Simulation summary

α-AlF3(01-12) at its fivefold site, reaction Al(NH2)3* → Al vacancy + Al(NH2)3(g) at a top Al atom (originally bonded to 5 F), 1.92 nm² cell | rev-vdW-DF2//r2SCAN+rVV10 (remark: not checked against measurements; a state may be metastable) | desorption energy (E_des) of the etch product: 4.98 eV
chlorinated monoclinic HfO2(-111), with 9.2 Cl per nm², reaction Hf(CH3)4* → Hf vacancy + Hf(CH3)4(g) at a top Hf atom (originally bonded to 4 O and 3 Cl), 1.31 nm² cell | RPBE//r2SCAN+rVV10 (remark: not checked against measurements; includes the strain of a crowded layer; may include a rearrangement of the surface) | desorption energy (E_des) of the etch product: -0.54 eV
fluorinated α-Al₂O₃(0001) with 15.3 F/nm², reaction Al(Me2amd)2* + F* → Al vacancy + AlF(Me2amd)2(g) (Me2amd = N,N'-dimethylacetamidinate) at a top Al atom (originally bonded to 3 O and 3 F), 1.37 nm² cell | HSE06-D3(BJ)//r2SCAN+rVV10 (remark: not checked against measurements) | desorption energy (E_des) of the etch product: 2.26 eV
bixbyite-structure In₂O₃(111) fluorinated to 3.4 F per nm², reaction In(C2H5)3* → In vacancy + In(C2H5)3(g) at a top In atom (originally bonded to 3 O and 3 F), 1.78 nm² cell | RPBE//r2SCAN+rVV10 (remark: not checked against measurements; a state may be metastable) | desorption energy (E_des) of the etch product: -0.46 eV